Calculated properties

[PBEsol] clean Si(001)-(2×1) surface, band of the P-H stretch of PH2 bonded to Si (2 modes per cell) at the reacting site after the step PH3(g) → PH2* + H* (at the two atoms of one dimer (bare Si and bare C)), lateral cell size 2.4 nm² (remark: not checked against measurements; the product may have lower forms): absolute IR intensity A per cell (E-field perpendicular to the surface) = 4.7 km/mol
[PBEsol] α-cristobalite SiO2(101) with 4.9 single silanols per nm², band of the O-H stretch of OH bonded to Si (the lower in wavenumber of 2 such; one mode per cell) at the reacting site after the step Hf-O-H* + HfCl4 → Hf-O-HfCl3* + HCl (earlier: HfCl4 binds at O-H and loses Cl as HCl, then H2O replaces the grafted group's Cl with OH, releasing HCl (three times)), 1.6 nm² cell (remark: not checked against measurements; the product may have lower forms; rough, from few k-points): infrared band strength per cell, summed over the two in-plane axes = 250 km/mol